Computed values

* Ag₄BaGe₂ (Cmmm, No. 65): r2SCAN meta-GGA elastic constant C44 39.3 GPa, elastic constant C55 20.6 GPa, elastic constant C66 32.9 GPa
* Ag₂Bi₅Sr₅ (C2/m, No. 12): r2SCAN+rVV10 elastic constant C46 -3.1 GPa
* Bi₃S₆Sb (P2₁/m, No. 11): r2SCAN+rVV10 elastic constant C44 2.1 GPa, elastic constant C55 18.2 GPa, elastic constant C66 23.7 GPa, elastic constant C15 5.8 GPa, elastic constant C25 4.5 GPa, elastic constant C35 -3.3 GPa
* olivine LiMnO₄P: r2SCAN+U elastic constant C44 37.4 GPa, elastic constant C55 47.6 GPa, elastic constant C66 45.0 GPa
* CaPt₂Sn₄Sr (Amm2, No. 38): r2SCAN meta-GGA elastic constant C44 25.2 GPa, elastic constant C55 15.9 GPa, elastic constant C66 56.3 GPa
* ScCu2Zn10 (Fmmm): r2SCAN meta-GGA elastic constant C11 150 GPa, elastic constant C12 71.3 GPa, elastic constant C13 79.8 GPa, elastic constant C22 170 GPa, elastic constant C23 80.8 GPa, elastic constant C33 162 GPa
* AlTa (Cmmm, No. 65): r2SCAN meta-GGA elastic constant C44 95.0 GPa, elastic constant C55 142 GPa, elastic constant C66 164 GPa
* HfPd₂Si (Cmcm, No. 63): r2SCAN meta-GGA elastic constant C11 248 GPa, elastic constant C12 155 GPa, elastic constant C13 161 GPa, elastic constant C22 288 GPa, elastic constant C23 97.9 GPa, elastic constant C33 318 GPa